{"compound": "Y2ZrO5", "space_group": "P2_1/c, #14", "system": "temperature: 300", "method": "r2SCAN meta-GGA", "maximum directional lattice thermal conductivity at 300 K from the Boltzmann transport equation with r2SCAN [W/m·K]": 2.13, "directionally averaged lattice thermal conductivity κl at 300 K for a monoisotopic composition (Peierls–Boltzmann equation, r2SCAN) [W/m·K]": 1.80, "relative weight of four-phonon processes in the scattering of heat-conducting phonons at 300 K (r2SCAN Boltzmann transport) [%]": 14.8, "phonon mean free path at 50% cumulative lattice thermal conductivity at 300 K (BTE, r2SCAN) [nm]": 10.6, "lattice thermal conductivity along the a axis at 300 K from the Boltzmann transport equation with r2SCAN [W/m·K]": 1.74, "lattice thermal conductivity along the b axis at 300 K (BTE, r2SCAN) [W/m·K]": 2.13}
{"compound": "Nb3O", "space_group": "R-3c, #167", "method": "r2SCAN meta-GGA", "E_f [eV atom⁻¹]": -1.0}